| crystal | space group | case | method | remark | calculated energy band gap [eV] | measured |
|---|---|---|---|---|---|---|
| GaIn4P2As3 | Imm2 | +3% biaxial strain in the (001) plane, other dimensions held | rVV10 | - | 0.00 | - |
| Ta4Nb4Ni3Pd | I4mm | - | HISS | - | 0.00 | - |
| In$_{3}$AlP$_{2}$Sb$_{2}$ | Pmm2 | - | optPBE-vdW | - | 0.00 | - |
| AgBr | P4$_{2}$/mnm | - | HSEsol | - | 2.24 | AgBr (Fm-3m): band gap = 2.71 eV (indirect) |
| LaSc$_{2}$RhZn$_{2}$ | I4mm | - | HISS+SOC | - | 0.00 | - |
| Sc$_{2}$SiTe | R-3m | (10-10) biaxial strain, ε = +2% | DFT (r2SCAN) | - | 0.00 | - |
| Cd2SiO4 | I4/mmm | - | HISS | - | 3.57 | - |
| InAl$_{2}$BP$_{4}$ | R3m | - | DFT (r2SCAN) | - | 0.36 | - |
| TiNb$_{2}$Ta$_{2}$N$_{5}$ | P3m1 | - | hybrid DFT (HSE06) | - | 0.00 | - |
| NaAu2PSe4 | I222 | at 1.5 GPa | hybrid DFT (HSE06) | - | 1.76 | - |
| Cs$_{4}$TlI$_{4}$Cl | I4 | +0.8% [100] uniaxial strain | vdW-DF3-opt2 | - | 3.60 | - |
| ZrAuGa | F-43m | +1.5% [001] uniaxial strain | hybrid DFT (HSE06) | - | 0.88 | - |
| Na$_{2}$LiGaF$_{6}$ | Fm-3m | - | hybrid DFT (HSE06) | - | 8.40 | - |
| Ga$_{4}$SnBi$_{2}$Se | I-42m | - | hybrid DFT (HSE06) | - | 0.00 | - |
| BaAl$_{2}$O$_{4}$ | C2 | - | DD-RSH-CAM+SOC | - | 7.82 | BaAl2O4 (P63): band gap = 5.8 eV (approximate) |
| PbF$_{2}$ | P4$_{2}$/mnm | - | hybrid DFT (HSE06) | - | 4.86 | PbF2 (phase not stated): band gap = 5.8 eV (300 K) |
| BaMgAg$_{2}$Ga | Imm2 | - | HISS | doubtful: it relaxed to a cell whose proportions differ from the given one's by over 8% | 0.00 | - |
| Dy$_{4}$Ni$_{4}$BiSb$_{3}$ | P-43m | - | hybrid DFT (HSE06) | - | 0.00 | - |
| chalcopyrite CuGaSe$_{2}$ | - | - | WC | doubtful: the gap is so narrow that the bands may be crossed or inverted | 0.07 | band gap = 1.68 eV (bulk) |
| BaSnHgO$_{2}$Cl$_{2}$ | Cm | - | DD-r2SCANH | - | 4.23 | - |
| CaPd$_{2}$AsP$_{3}$ | Imm2 | - | DFT (r2SCAN) | - | 0.00 | - |
| SrAlB2O6 | R-3 | - | DFT (r2SCAN) | - | 0.00 | - |
| Sn$_{3}$S$_{2}$Se$_{4}$ | P-3m1 | - | HSE12s | - | 1.42 | - |
| cubic diamond (C) | - | - | DFT (r2SCAN) | - | 4.33 | band gap = 5.4 eV (diamond, 300 K) |